Computed values

When B on the Mg site complexed with B on the Mg site in MgO (magnesium oxide) (+2 charge state, Ci symmetry) is calculated with RPBE at r2SCAN's lattice, the B–O separation averaged over 3 neighbouring O atoms around the defect's other B atom is 1.414 Å and the ⟨d(B–O)⟩ over 3 O neighbors of one of the defect's two B atoms is 1.414 Å.
When B on the Be site complexed with F on the O site in α-BeO (Cs geometry, charge q = +1) is calculated with HSE06 at r2SCAN's lattice, the average B–O bond length over 3 bonds to the defect B is 1.499 Å and the average F–Be bond length over 3 bonds to the defect F is 1.664 Å.